Calculated properties

- BaNiScS3 (P-1): r²SCAN shifted to the HSE06 gap long-wavelength refractive index 2.71, ε∞ 7.34, RI at 589 nm 2.54, long-wavelength birefringence 0.470, birefringence at a wavelength of 589 nm 1.286, photon energy at which the direct absorption coefficient reaches 1 μm⁻¹ 1.39 eV
- MgZnNiMnTi4O12 (P1): r²SCAN+U modulus of rigidity 79.8 GPa, Young modulus 209 GPa, Poisson's ratio σ 0.31, ρ_calc 4.68 g cm⁻³, incompressibility K 183 GPa, elastic anisotropy (universal index) 0.36
- SnNbTe2 (P-6m2): r²SCAN+rVV10 lightness (L*) 72, redness (a*) 3, yellowness (b*) 2, CIELAB chroma 4
- 5H-CaAlSi (P-6m2): r2SCAN Bader partial charge averaged over Ca sites 1.36 e, Bader partial charge averaged over Al sites 1.18 e, Bader partial charge averaged over Si sites -2.54 e
- Sr2Pd4InSn3 (P-4m2): r2SCAN density of states at the Fermi energy 0.51 per eV per atom
- BaZn2GaAl (I-4m2): r2SCAN average volume per atom 22.1 Å³/atom
- Ca2CuAuSb2 (Pm): r2SCAN D(EF) with spin-orbit interaction 0.03 per eV per atom
- ordered Cs0.5Rb0.25K0.25F (P2/m): HSE06 computed Eg 7.48 eV
- YFeC (P42/mmc): r2SCAN average volume per atom 16.0 Å³/atom
- PrPd2Si (Pnma): r2SCAN R at λ = 450 nm 44 %, R at λ = 550 nm 54 %, R at λ = 633 nm 55 %, R at λ = 650 nm 55 %
- Ca2Rh4GeP3 (P-4m2): r2SCAN density of states at the Fermi energy 0.37 per eV per atom
- Hf6ZnGa2 (P-62m): r2SCAN real permittivity ε′ at 633 nm 0.48, imaginary dielectric function ε2(633 nm) 25
- Sc6Au2ON (Fm-3m): r2SCAN Sc-3d N(EF) per eV per Sc atom 1.11, Au-5d N(EF) per eV per Au atom 0.12, O-2p N(EF) per eV per O atom 0.009, N-2p N(EF) per eV per N atom 0.013
- Ni3AuSb8 (R-3): r2SCAN average volume per atom 21.6 Å³/atom
- SrNiGa (P4/nmm): r2SCAN abs. cross section per particle volume (small sphere in water, 400–700 nm) 30 μm²/μm³, abs. cross section per particle volume (small sphere in water, 700–1350 nm) 7.9 μm²/μm³
- HfZr2Fe4As4 (Pm): HSE06 computed Eg 0.00 eV
- ZrFeRh4Zn2 (P4/mmm): r2SCAN Zn 3d orbital occupancy per atom 10, zinc 3d band centre (filled states only, Fermi level at zero) -6.94 eV
- V4ZnAlN2 (P-6m2): r2SCAN computed Eg 0.00 eV
- Sc2OsPt (Fm-3m): r2SCAN real permittivity ε′ at 633 nm -7.4, imaginary dielectric function ε2(633 nm) 11
- Ag4AuTe5 (I4/m): r²SCAN+rVV10 electric field gradient (EFG) Vzz at silver nuclei 2.95 ×10²¹ V/m², asymmetry parameter η of the Ag EFG tensor 0.48
- ordered Li2Se0.5S0.5 (P4/mmm): r2SCAN r2SCAN gap without SOC 3.46 eV
- NbWS4 (Pm): r²SCAN+rVV10 Nb-4d N(EF) per eV per Nb atom 0.89, W-5d N(EF) per eV per W atom 0.71, S-3p N(EF) per eV per S atom 0.12
- Ca3Mg4Pt4 (Immm): r2SCAN Im ε_inter at ħω = 3 eV 9.8, Im ε_inter at ħω = 5 eV 3.7
- KCN7 (P21/c): r2SCAN 46 component of the elastic stiffness tensor in Voigt notation -2.8 GPa